Computed values

Zr₆AlGe (Cm, No. 8)
functional: DFT (r2SCAN)
ρ: 6.37 g/cm3
signed distance to the hull of all other phases (positive above): 35 meV atom⁻¹
cohesive energy (E_coh): 5.62 eV atom⁻¹
density of states at the Fermi level: 0.59 per eV per atom